First-principles data

| Compound | Symmetry | Case | Theory | Remark | Formation enthalpy [eV per atom] | experimental value |
|---|---|---|---|---|---|---|
| Li2NbF6 | P312 | - | SCAN | doubtful: it includes the strain energy of another functional's geometry | -3.19 | - |
| RbNaZnO₂ | No. 15 | - | MACE-MPA-0 (machine-learned potential) | - | -1.45 | - |
| VW₅Sn₂ | No. 115 | - | TM | doubtful: it includes the strain energy of another functional's geometry | 0.14 | - |
| IrCoCu2Al6 | P-3m1 | P-3m1 order with 33% unlike pairs | HSE06 | doubtful: it includes the strain energy of another functional's geometry | -0.50 | - |
| In₂AlP₃ | No. 63 | - | LDA | doubtful: it includes the strain energy of another functional's geometry | -0.12 | - |
| RbClF₆ | No. 166 | - | LDA | - | -1.55 | - |
| Sr₄CoAg₃ | No. 166 | - | GGA-PBEsol | not the ground state | 0.03 | - |
| SeS2 | R-3m | - | PBEsol+D3(BJ) | - | 0.05 | - |
| V₃Mn₃Ge₂ | No. 25 | - | MACE-MPA-0 (machine-learned potential) | - | -0.26 | - |
| cobalt disilicide | No. 58 | - | HSE06 | doubtful: it includes the strain energy of another functional's geometry | -0.06 | CoSi2 (Fm-3m): formation enthalpy -24.6 kcal/mol (298 K) |
| Rh₂CoSb | No. 139 | - | RPA@PBEsol | doubtful: it includes the strain energy of another functional's geometry | -0.25 | - |
| Co2Rh3Pt2 | C2/m | - | GGA-PBEsol | - | -0.01 | - |
| BaZnSb₂ | No. 139 | - | r²SCAN | - | -0.74 | - |
| Mn₃CoRuGe₃ | No. 182 | - | MS-B86bl | doubtful: it includes the strain energy of another functional's geometry | -0.19 | - |
| TaCuSi | P63/mmc | - | optB86b-vdW | doubtful: it includes the strain energy of another functional's geometry | -0.19 | - |
| Cd5ZnS5Se | Cm | - | GGA-PBEsol | - | -0.63 | - |
| GePb₄C₄Sn | No. 82 | - | r²SCAN+D3(BJ) | - | 1.12 | - |
| Cd3PbS2Te2 | R3m | - | GGA-PBEsol | - | -0.38 | - |
| PbCdSn₂S₄ | No. 74 | - | PET-OMat-S (machine-learned potential) | - | -0.45 | - |
| strontium hexafluorogermanate | No. 148 | - | SevenNet-0 (machine-learned potential) | - | -3.04 | - |
| Pt₅Cu | No. 123 | - | vdW-DF-cx | - | -0.04 | - |
| Hg2Zn3STe4 | R3m | - | r²SCAN | - | -0.41 | - |
| TiNi₃Ge₂ | No. 194 | - | PET-OMat-S (machine-learned potential) | - | -0.44 | - |
| Co₂Au₆Ni | No. 69 | - | N12 | doubtful: it includes the strain energy of another functional's geometry | 0.15 | - |